First-principles data

[LDA] monoclinic SnGeSi₆O₁₆ (C2/m): hole effective mass (harmonic mean over directions) = 1.250 m_0, mixing energy relative to SnSi₃O₈ and GeSi₃O₈ in the C2/m structure = 12.73 meV atom⁻¹
[HSE06] orthorhombic In₂Ga₃Sb₅(100) slab (Imm2), 4.4 Å thick: electron affinity (EA) = 3.7 eV
[PBE] triclinic Si₆C₅Ge (P1), nitrogen at the carbon position (N_C) (site 3 of 5), 1 out of 10: lattice parameter a = 3.155 Å, unit-cell edge length b = 5.656 Å, cell length c = 8.590 Å, ⟨dNN⟩ (dopant site, 4-fold coordination) = 1.992 Å, relative variation of the volume per atom = -0.503 %
[PBEsol] monoclinic Si₃Ge₃N₈ (Pm), cerium at the silicon position (Ce_Si) (site 3 of 3), 1 out of 6: lattice parameter a = 7.908 Å, unit-cell edge length b = 3.084 Å, cell length c = 8.078 Å, ⟨dNN⟩ (dopant site, 4-fold coordination) = 2.138 Å, relative variation of the volume per atom = 5.899 %
[r2SCAN] rhombohedral AlNbCSi (R3m), neutral antisite aluminum on the silicon sublattice (Al_Si), 28-atom supercell, referenced to the pure elements (remark: doubtful: it includes the strain energy of another functional's geometry): energy of formation = -0.1 eV
[PBE+D3(BJ)] W2Se3Te (Pmc21), sheet, 1 layer (remark: doubtful): electron affinity (EA) = 3.7 eV
[r²SCAN+D4] cubic Cs₃AlF₆, neutral aluminum vacancy defect (Vac_Al), 40-atom supercell, referenced to the pure elements: energy of formation = 17.9 eV
[PBE] monoclinic Cd₆SSe₅ (Cm), tellurium at the selenium position (Te_Se) (site 4 of 5), 1 out of 15: ΔE_sub = 0.4 eV
[rev-vdW-DF2] hexagonal TaW₃Se₈ (P-6m2), phosphorus at the selenium position (P_Se) (site 2 of 4), doped with 12.5% phosphorus (remark: doubtful): DOS within ~0.4 eV of EF = 0.381 states/eV per atom
[r²SCAN+SOC] hexagonal ThAl₃ (P6₃/mmc), neutral carbon interstitial (Cᵢ), 24-atom supercell, Th-rich conditions (remark: doubtful: it includes the strain energy of another functional's geometry): energy of formation = 0.8 eV
[HSE03] Hf₂ZrSeS₅, free-standing 2D crystal: calculated widest gap in the density of states around EF = 1.586 eV, calculated HOMO-LUMO energy gap ΔEHL = 1.586 eV
[HSE06@PBE] CdHgI4 (P-4m2), Te substituting for I (next to 2 Cd), 12.5% Te: calculated widest gap in the density of states around EF = 0.805 eV, calculated HOMO-LUMO energy gap ΔEHL = 0.730 eV
[PBEsol] SnGe3Si2N8 (C2), neutral Sn interstitial, 28-atom cell (remark: doubtful): calculated HOMO-LUMO energy gap ΔEHL = 0.221 eV
[r2SCAN] NaCl-type InP, bismuth at the indium position (Bi_In), 1 out of 16: lattice parameter a = 5.515 Å, ⟨dNN⟩ (dopant site, 6-fold coordination) = 2.818 Å, relative variation of the volume per atom = 1.125 %
[PBE] Pd2Ga (Pnma), (010) surface, 8.2 Å film: mean nearest-neighbour (NN) spacing = 2.550 Å, vertical distance between the film's topmost and bottommost nuclei = 6.217 Å, shortest interatomic distance d_min = 2.516 Å
[r2SCAN] hexagonal Mo₃CrN₄ (P-6m2), copper at the chromium position (Cu_Cr), 1 out of 4: DOS within ~0.4 eV of EF = 0.440 states/eV per atom